DFT results

1. rhombohedral B<sub>3</sub>N<sub>2</sub>As in R32, no. 155: HISS calculated smallest direct gap 2.910 eV
2. Hg2Cd3Se3Te2 in Cm, on the lattice of Hg2Zn3Se3Te2: HSE06 calculated smallest direct gap 0.933 eV
3. tetragonal MgIn<sub>2</sub>SiN<sub>4</sub> in I-42m, no. 121: HSE12 calculated smallest direct gap 3.037 eV
4. thiourea (CH4N2S) in Pnma, at 6 GPa: DD-r2SCANH calculated smallest direct gap 5.265 eV
5. C16H4F6P2Se2 in P-1: HSE06+D3 calculated smallest direct gap 2.282 eV, hole mass (harmonic mean over directions) 2.409 m_e
6. monoclinic CdAl<sub>2</sub>O<sub>4</sub> (cadmium aluminate) in P2<sub>1</sub>/m, no. 11, (001) in-plane biaxial strain of +1%: HSE06 calculated smallest direct gap 4.280 eV
7. KLaSn2O6 in P4/mmm: HSE06@PBE calculated smallest direct gap 3.754 eV
8. SnMoS<sub>4</sub> (tin molybdenum sulfide), ultrathin sheet, biaxially strained in plane by +1.6%: HSE06 calculated smallest direct gap 0.371 eV
9. rhombohedral TiMoSnS<sub>6</sub> (titanium molybdenum tin sulfide) in R3, no. 146: PBEsol (remark: doubtful: the gap is so narrow that the bands may be crossed or inverted) calculated smallest direct gap 0.259 eV
10. Al3B3N3SbP2 in P31m, -0.75% biaxial strain in the (0001) plane: evGW0@PBEsol calculated smallest direct gap 1.426 eV, median energy of the optical transitions 6.501 eV
11. monoclinic Sr<sub>5</sub>N<sub>2</sub>Se<sub>2</sub> in C2/m, no. 12, (001) in-plane biaxial strain of +1.5%: HSE06 calculated smallest direct gap 1.683 eV, hole mass (harmonic mean over directions) 1.621 m_e, energy relative to the unstrained cell 3.709 meV/atom, mean in-plane stress, positive in tension 1.512 GPa
12. tetragonal HgAl<sub>2</sub>Po<sub>4</sub> in I-4, no. 82, (001) in-plane biaxial strain of +2%: PBEsol+D3(BJ) calculated smallest direct gap 0.366 eV